DFT results

Task: estimate the SevenNet-l3i5 (machine-learned potential) result for VTiO4 in I-4m2, No. 119 (under biaxial strain of -2% in the (110) plane).
Answer: cell volume per atom 11.4 Å3/atom